When an As interstitial defect in α-germanium telluride is calculated with DD-RSH-CAM (remark: a lower state may be missing; spin-orbit coupling matters here, and is left out; may be too deep; this method missed its lab check), the (0/-) level relative to the valence band maximum is 0.19 eV and the (0/-) level's depth below the conduction band minimum is 0.36 eV.